r²SCAN gives Zn2Hg2SSeTe2 [Cmm2, no. 35] (remark: doubtful: the gap is so narrow that the bands may be inverted) an orientationally averaged effective hole mass (harmonic average) of 0.074 m_e. LDA predicts that TaNiGa [F-43m, no. 216] (remark: doubtful: the gap is so narrow that the bands may be inverted) has an orientationally averaged effective hole mass (harmonic average) of 0.173 m_e. BLYP predicts that TaBiO5 [C2/c, no. 15] has an orientationally averaged effective hole mass (harmonic average) of 2.647 m_e. vdW-DF gives HgPtCl6 [C2/m, no. 12] an orientationally averaged effective hole mass (harmonic average) of 2.166 m_e, a G_H of 6.43 GPa, a Hill-averaged Young's modulus of 17.53 GPa and a ν (Hill average) of 0.363. PBEsol predicts that Cs2MgC2O6 [R-3m, no. 166] (remark: doubtful: it relaxed to a cell whose proportions differ from the given one's by over 8%) has an orientationally averaged effective hole mass (harmonic average) of 1.856 m_e, a G_H of 16.33 GPa, a Hill-averaged Young's modulus of 40.61 GPa, a stiffness matrix element C11 of 105.0 GPa and a stiffness matrix element C12 of 43.00 GPa. LAK gives Sr2TiPtO6 [I4/m, no. 87] (remark: doubtful) an orientationally averaged effective hole mass (harmonic average) of 1.705 m_e. HLE16 gives CaCdO2 [R-3m] an orientationally averaged effective hole mass (harmonic average) of 1.099 m_e. TASK gives BaSrBiVO6 [R3, no. 146] an orientationally averaged effective hole mass (harmonic average) of 1.028 m_e. LDA predicts that B4PAs2Sb [Pmm2] has an orientationally averaged effective hole mass (harmonic average) of 0.249 m_e. r²SCAN+D4 predicts that ZnGa2SeS3 [Cm, no. 8] (remark: doubtful) has an orientationally averaged effective hole mass (harmonic average) of 0.448 m_e. r²SCAN predicts that CsLiS [R-3m, no. 166] (remark: doubtful) has an orientationally averaged effective hole mass (harmonic average) of 2.308 m_e. r²SCAN predicts that AgBS2 [I-42d, no. 122] (remark: doubtful) has an orientationally averaged effective hole mass (harmonic average) of 0.816 m_e. AM05 predicts that AuAlTe2 [R-3m, no. 166] has an orientationally averaged effective hole mass (harmonic average) of 0.393 m_e. SCAN gives RbKZrF6 [P312, no. 149] (remark: doubtful) an orientationally averaged effective hole mass (harmonic average) of 5.852 m_e. vdW-DF-C09 predicts that LaAuOSe [P4/nmm] has an orientationally averaged effective hole mass (harmonic average) of 0.347 m_e. PBEsol predicts that AgSc4AlSe8 [P-42m, no. 111] has an orientationally averaged effective hole mass (harmonic average) of 0.985 m_e. PBEsol gives Mg2In3GaO8 [R-3m] an orientationally averaged effective hole mass (harmonic average) of 1.326 m_e, a G_H of 62.73 GPa, a Hill-averaged Young's modulus of 164.7 GPa, a stiffness matrix element C11 of 238.8 GPa and a stiffness matrix element C12 of 106.9 GPa. LDA gives CsRbTlInTe2 [Pm, no. 6] an orientationally averaged effective hole mass (harmonic average) of 0.787 m_e and a formation energy referenced to the Pm phases of Cs2TlInTe2 and Rb2TlInTe2 of -1.904 meV atom⁻¹. PBEsol gives K2PbSnAs2 [P3m1, no. 156] an orientationally averaged effective hole mass (harmonic average) of 0.340 m_e, a G_H of 15.22 GPa, a Hill-averaged Young's modulus of 38.07 GPa, a stiffness matrix element C11 of 52.07 GPa and a stiffness matrix element C12 of 17.17 GPa. rVV10 gives SbNS [P21/c, no. 14] an orientationally averaged effective hole mass (harmonic average) of 0.843 m_e. r²SCAN gives HfZrRh2As2 [P-4m2] an orientationally averaged effective hole mass (harmonic average) of 0.298 m_e. PBEsol predicts that HgZn5S4Te2 [R3, no. 146] has an orientationally averaged effective hole mass (harmonic average) of 0.262 m_e, a G_H of 26.58 GPa, a Hill-averaged Young's modulus of 69.98 GPa, a stiffness matrix element C11 of 101.3 GPa and a stiffness matrix element C12 of 47.84 GPa. PBEsol+U gives AgMg2GaO4 [I-42m, no. 121] an orientationally averaged effective hole mass (harmonic average) of 2.219 m_e. HSE06 predicts that Cu2NiSiO4 [P2/m] has an orientationally averaged effective hole mass (harmonic average) of 1.284 m_e and a highest spin magnetic moment among all atomic sites of 1.710 μ_B.